Formula, System, Functional, Remark, Average interatomic distance in the bonds that stretch [Å]
"hydroxylated wurtzite ZnO(0001), with 5.6 bridging OH per nm²", "band of the Zn-O stretch of O bonded to Hf and Zn (mixed with the Zn-O stretch of OH bonded to Hf and Zn; one mode per cell) at the reacting site after the step O-H* + HfCl4 → O-HfCl3* + HCl, 1.1 nm² cell", rev-vdW-DF2, the slab has an unscreened polarization field; the product may have lower forms, 1.906
"Ru(0001), with a quarter layer of O in hcp hollows (2×2)", "band of the C-H stretch of CH3 bonded to Al and Ru (the lower in wavenumber of 2 such; one mode per cell) at the reacting site after the step AlMe3 → AlMe2* + Me*, simulation cell of 1.0 nm²", DFT (PBEsol), the product may have lower forms, 1.119
"hydroxylated α-cristobalite SiO₂(101) (single silanols, 4.9 OH/nm²)", "band of the antisymmetric Mo-C stretch of C bonded to Mo and O (mixed with the skeletal bend at C bonded to Mo and O; skeletal bend at Mo bonded to five C and O; 3 modes per cell) at the reacting site after the step Mo(CO)6 → Mo(CO)5* + CO, simulation cell of 1.6 nm²", DFT (PBEsol), the product may have lower forms, 2.038
(0001) face of beta-Si₃N₄ carrying 6.0 NH₂ sites and 6.0 NH sites per nm², "band of the antisymmetric N-H stretch of NH2 bonded to Hf and N (one mode per cell) at the reacting site after the step N-HfCl3* + N2H4 → N-HfCl2(NHNH2)* + HCl (earlier: HfCl4 binds at N-H and loses Cl as HCl), simulation cell of 1.5 nm²", DFT (PBEsol), the product may have lower forms, 1.027
GaN(101̄0) surface with each top-layer Ga capped by one NH₂ and each top-layer N by one H, "band of the antisymmetric Si-C stretch of CH3 bonded to Si (mixed with the rock of CH3 bonded to Si; 2 modes per cell) at the reacting site after the step N-H* + SiMe3(NMe2) → N-SiMe3* + HNMe2, simulation cell of 1.0 nm²", rev-vdW-DF2, the product may have lower forms, 1.887
adsorbate-free Si(001)-(2x1), "band of the Sn-B stretch of BH2 bonded to Si and Sn (one mode per cell) at the reacting site after the step BH3(g) → BH2* + H* (at the two atoms of one dimer (bare Si and bare Sn)), simulation cell of 2.4 nm²", rev-vdW-DF2, the product may have lower forms, 2.223
a-InGaZnO₄ (6.9 OH/nm²), "band of the Al-O stretch of OH bonded to Al and In (2 modes per cell) at the reacting site before the step O-H* + O-AlMe2* → (O)2AlMe* + CH4 (earlier: AlMe3 monomer binds at O-H and loses Me as CH4), simulation cell of 1.2 nm²", rev-vdW-DF2, "one small patch, and a learned potential made the glass", 1.878
bare molybdenum (110) substrate, "band of the Mo-C stretch of C bonded to three Mo, O and W (the lower in wavenumber of 2 such; one mode per cell) at the reacting site after the step W(CO)6 → W(CO)5* + CO*, simulation cell of 1.1 nm²", rev-vdW-DF2, the product may have lower forms, 2.282